First-principles data

According to HSE06, trigonal In5AlP4As2 in P3m1 ((11-20)-plane biaxial strain: +3%) has a strain along the (11-20) plane normal of -1.771 %.